{"formula": "hexagonal Ga1 Sn2 Y6", "sg": "P6̄2m, No. 189", "xc": "r²SCAN", "magnetization M [μB/atom]": 0.56}
{"formula": "orthorhombic Li1 Pa1 Sc1 Se4", "sg": "Imma, No. 74", "xc": "r2SCAN+rVV10", "magnetization M [μB/atom]": 0.00}
{"formula": "monoclinic Cr1 S6 Ti2", "sg": "C2/m, No. 12", "xc": "r2SCAN+rVV10", "magnetization M [μB/atom]": 0.26}
{"formula": "VCrAl", "sg": "C2/m", "xc": "r²SCAN", "magnetization M [μB/atom]": 0.00}